DFT results

r2SCAN meta-GGA run on OII-hafnium oxide, +2% uniaxial strain along [010] finished: unit-cell parameter a = 5.492 Å, lattice parameter b = 3.366 Å, cell parameter along the c axis = 6.410 Å, mass per unit volume = 11.80 g/cm3, mean nearest-neighbor separation = 2.118 Å, shortest Hf–neighbor distance in the first coordination shell = 2.115 Å; vs lab value: unstrained HfO2 (phase not stated): density 10.108 g/cm³ (X-ray diffraction)
HSEsol run on HgNiPt4 (P4/mmm, tetragonal) finished: computed band gap = 0.00 eV
DFT (PBEsol) run on NiCoSi2 (P21, monoclinic), +1.8% shear strain between [010] and [001] finished: mean density of states in a window of roughly ±0.2 eV centred on E_F = 0.407 states/eV per atom, strain-induced change in total energy = 1.116 meV atom⁻¹, shear stress τ = 1.822 GPa
rev-vdW-DF2 run on ordered Ga0.875Al0.125Te0.375Se0.625 (P3m1, trigonal) finished: computed E_g^dir = 0.359 eV
r2SCAN meta-GGA run on CdCu2O4 (I41/a, tetragonal), +3% biaxial strain in the (001) plane finished: atomic volume = 11.2 Å3/atom
PBEsol0 run on AuNbN2 (R-3m) (remark: doubtful: differences from other cells or methods may come from unequal k-meshes, smearings or other settings) finished: computed E_g^dir = 1.105 eV
WC run on MoZn2O4 (C2/c, monoclinic), +1.2% uniaxial strain along [010] finished: hole conductivity effective mass (directional harmonic mean) = 0.322 mₑ
MACE-MPA-0 (machine-learned potential) run on ZrMoSi2C4 (P3m1) (remark: doubtful: it relaxed to a cell whose proportions differ from the given one's by over 8%) finished: lowest optical phonon frequency at Γ (imaginary shown as negative) = 82.30 cm⁻¹
optB88-vdW run on HgPbSe2 (P4/mmm, tetragonal) finished: mean density of states in a window of roughly ±0.2 eV centred on E_F = 0.292 states/eV per atom
r2SCAN meta-GGA run on HgAu2GeS4 (Pmn21, orthorhombic) finished: atomic volume = 23.6 Å3/atom
r2SCAN meta-GGA run on CrW3O12 (Cm, monoclinic), at 15 GPa finished: largest O–ligand distance in the first coordination shell = 2.028 Å, volume change = -7.666 %
MS2 run on SrCd2Sb2 (P-3m1) (remark: doubtful: the gap is so narrow that the bands may be crossed or inverted) finished: computed E_g^dir = 0.166 eV